DFT results

* PaCo₄B (No. 191): r²SCAN (remark: the magnetic order is undecided) net magnetic moment μ 0.4 μ_B/atom
* SmTiO₃(100) surface (No. 62): r²SCAN adsorption energy of the undissociated NH₃ molecule with the r²SCAN meta-GGA -0.92 eV
* Ti₄Ge₃Sb₅(201) surface (No. 111): r²SCAN work function φ 4.4 eV
* Sr₂La₂Se₅ (No. 164): r2SCAN+rVV10 shear elastic modulus 14 GPa, tensile modulus 36 GPa
* Ba2NiPtO6 (P21/m): r2SCAN+U shear elastic modulus 36 GPa, tensile modulus 95 GPa
* Sr₅NiPd₂Zn₂(041) surface (No. 63), ISPIN = 1: r²SCAN specific surface energy 0.5 J/m^2
* ordered LiBaSr₀.₅Ca₀.₅SiN₃ (No. 9): r2SCAN+U ΔSCF, scaled to measurement estimated lowest 4f→5d absorption energy of Ce³⁺ 1.47 eV
* ordered ScSiTe₁.₅SeS₀.₅ (No. 1): r2SCAN+rVV10 average volume per atom 27 Å³ per atom